Simulation summary

MnSb4O6Cl2 (P2_12_12_1) | hybrid DFT (HSE06) | theoretical Eg 3.66 eV
K4NaHg3F12 (Im-3m) | DFT (r2SCAN) | magnetic moment on the mercury atom 0.12 Bohr magnetons
YIr4Ge6 (I-42m) | DFT (r2SCAN) | E_form -0.52 eV atom⁻¹
Ca3LaSn2 (Pmc2_1) | DFT (r2SCAN) | magnetization 0.058 T | degree of spin polarisation at the Fermi energy 90 %